Simulation summary

Q: What does GGA-PBEsol give for LiV2Mo4N8 (space group Cmcm)?
A: The computed band gap is 0.00 eV.

Q: What does HSE give for Co2Cs3FeMgO8 (space group P-4, tetragonal)?
A: The computed band gap is 2.92 eV.

Q: What does HSE give for B3NO6 (space group P1, triclinic)?
A: The computed band gap is 3.03 eV.

Task: estimate the HSE result for ordered Mg0.5Zn2.5Ir (space group I4mm, tetragonal).
Answer: computed band gap 0.00 eV

Q: What does HSE give for caesium metaborate (space group I4/mcm, tetragonal)?
A: The computed band gap is 6.21 eV.

Q: What does r2SCAN+rVV10 give for GeNb2O7 (space group P2_1/c, monoclinic)?
A: The computed band gap is 2.33 eV.

Task: estimate the an optimally tuned hybrid with spin-orbit coupling result for TlPbI3 (space group Cmcm).
Answer: computed band gap 2.51 eV
Experiment gives it a band gap of 2.3 eV.

Q: What does HSE give for CoMnNaRbSe3 (space group C2/m, monoclinic)?
A: The computed band gap is 2.50 eV.

Task: estimate the HSE result for gallium orthoniobate (space group C2/m, monoclinic).
Answer: computed band gap 5.12 eV

Task: estimate the HSE result for TbMnAsTe (space group Pmmn) (remark: 4f levels left out).
Answer: computed band gap 0.61 eV

Task: estimate the r2SCAN+U result for NbO8V3 (space group C2, monoclinic).
Answer: computed band gap 0.32 eV

Task: estimate the HSE result for ordered Cs0.125K0.75Na0.125Ge0.5Si0.5 (space group Pbca, orthorhombic).
Answer: computed band gap 2.20 eV

Task: estimate the GGA-PBEsol result for bismuth(III) telluride (space group R-3m, rhombohedral).
Answer: computed band gap 0.23 eV
In experiments on it, the band gap is 0.13 eV (tetradymite-type, 300 K).

Q: What does r²SCAN give for Sr3MoTe5 (space group Pma2)?
A: The computed band gap is 0.70 eV.

Q: What does r2SCAN+U give for MnSnVO6 (space group P2/c)?
A: The computed band gap is 0.51 eV.

Task: estimate the HSE result for Cd2Na6O8 (space group P-6m2, hexagonal).
Answer: computed band gap 1.83 eV